DFT results

According to r²SCAN, an In atom (bonded to 5 O; 3.66 Å from the defect) at interstitial H (charge -1; as a hydroxyl; nearest metals Ga at 2.6 Å, In at 2.7 Å, In at 2.8 Å, In at 3.0 Å and In at 3.4 Å) in amorphous In-Ga-Zn-O (In:Ga:Zn = 3:2:1) (remark: such values missed their lab check, which had only other elements; a learned potential made the glass; it may ionize in a larger cell; metals trap two of the electrons, and in HSE06 such forms are almost never as stable as charge +1) has a quadrupole coupling C_Q of ¹¹⁵In of -296 MHz and a field-gradient asymmetry η of 0.26.